SrAu2Zn9 [I4_1/amd], 197Au Mössbauer parameters by r2SCAN => quadrupole splitting ΔE_Q of Au 1.53 mm/s, Au-site V_zz 14.2 ×10²¹ V/m², EFG asymmetry parameter η at the Au site 0.24